Simulation summary

r2SCAN meta-GGA run on amorphous In-Ga-Zn-O (In:Ga:Zn = 4:1:1), O atom (bonded to 3 In and 1 Zn; 3.15 Å from the defect) at interstitial H (charge -1; as a hydroxyl; nearest metals Zn at 2.3 Å, In at 2.6 Å, In at 2.6 Å, Zn at 2.9 Å and In at 3.0 Å) (remark: such values missed their lab check; a learned potential made the glass; it may ionize in a larger cell; metals trap two of the electrons, and in HSE06 such forms are almost never as stable as charge +1) finished: quadrupole coupling C_Q of ¹⁷O = -2.15 MHz, field-gradient asymmetry η = 0.23
r2SCAN meta-GGA run on amorphous In-Ga-Zn-O (In:Ga:Zn = 2:1:2), O atom (bonded to 3 In and 1 Ga at 2.01 to 2.23 Å), defect-free, quenched sample 6 (remark: such values missed their lab check; a learned potential made the glass) finished: quadrupole coupling C_Q of ¹⁷O = 1.86 MHz, field-gradient asymmetry η = 0.73
HSE06-D3(BJ)//r2SCAN+rVV10 with a ωB97M-V cluster correction run on Si0.5Ge0.5(100)-(2×1), with one H on each dimer atom, etch step (*Si)Ge(OH)3 + H2O(g) → *SiH + Ge(OH)4(g) (H2O breaking the last Ge-Si back bond; once the site has reacted with 2 H2O), at the Ge that starts bonded to O at 1.78, O at 1.79, O at 1.80 and Si at 2.39 Å, whose 2.39 Å bond breaks, 1.22 nm² cell (remark: not checked against measurements; may include the relief of strain in an etched pit; one random arrangement of the alloy) finished: reaction energy (from the separated reactants to the separated products) = 0.04 eV, reaction energy (from the separated reactants to the adsorbed products, before desorption) = -0.48 eV, desorption energy of the gaseous product = 0.51 eV
LAK on r2SCAN geometries run on a-In-Zn-O (cation ratio In:Zn = 2:1), O atom (bonded to 3 In and 1 Zn; 3.28 Å from the defect) at an O vacancy holding one H (charge +1; as H on metal; the missing O was bonded to 3 In and 1 Zn; nearest metals In at 2.3 Å, In at 2.4 Å, In at 2.4 Å, Zn at 2.7 Å and In at 2.9 Å) (remark: such values missed their lab check; a learned potential made the glass; the structure isn't a minimum in HSE06; includes a lasting rearrangement of the glass) finished: quadrupole coupling C_Q of ¹⁷O = 2.12 MHz
LC-ωPBE-D3(BJ)/SMD//B3LYP-D4 run on Ge-Ge bond-breaking step in germanium etching by aqueous F⁻ (cluster model GeH2(GeH3)-GeH3), no further explicit waters, etchant at 1 mol/L, direct path with no adduct (remark: this method missed its lab check; the change with temperature is unreliable; rough, as its top isn't a saddle; with so few waters the barrier may be far off; ωB97M-V's barriers for Ge and SiGe are far above those from measured etch rates) finished: log10 of the Eyring rate per bond in s⁻¹ (80 °C, 1 mol/L of etchant) = -0.2
DD-r2SCAN run on low quartz (SiO2), Ag_{Si}, net spin 0 μB at charge -1 and 1 μB at charge -2 finished: transition level above valence band (-1/-2) = 5.95 eV, transition level below conduction band (-1/-2) = 4.63 eV
TASK run on O-deficient site (V_O) with added N close to the a-ZrO2/a-SiO2 interface, 0.3 Å into the amorphous ZrO2 from interface 1 (remark: one site in one model; shallow levels aren't counted; the passivant doesn't stay bonded at the defect; the defect moves or rebonds away from this site; includes a wider rearrangement of the stack; a more oxidized form may be more stable; a charge that is stable in HSE06 wasn't tried in r2SCAN) finished: stable charge with the Fermi level at the VBM of amorphous ZrO2 = 5 e, stable charge with the Fermi level at the CBM of amorphous ZrO2 = -1 e
r2SCAN meta-GGA run on Ag substituting for Al at the Σ5 (310)[001] symmetric tilt grain boundary in θ-CuAl2, one solute atom per 0.91 nm² (remark: not checked against measurements) finished: Rice-Wang change in the work of separation per solute atom (negative if embrittling) (solute at its most stable site on either fracture surface) = -0.04 eV, change in the work of separation per area (solute at its most stable site on either fracture surface) = -0.01 J/m², free-surface segregation energy from a substitutional site in bulk CuAl2 (negative if bound) (solute at its most stable site on either fracture surface) = -0.54 eV